DFT results

R3m InGaZnO₄ with 11.1% of the Zn atoms replaced by Sb (1.4×10²¹ cm⁻³), crystal with Ga and Zn in separate layers, periodic array of neutral dopants, at the undoped r2SCAN lattice, no spin-orbit coupling by LAK on r²SCAN geometries (remark: not checked against measurements) -> calculated mean energy of the Sb s level in the gap (above the valence band edge) 1.43 eV, calculated bottom of the Sb s level in the gap (above the valence band edge) 1.06 eV, calculated top of the Sb s level in the gap (above the valence band edge) 1.51 eV, filling of the Sb s level in the gap 100 %, share on Sb of the Sb s level in the gap 30 %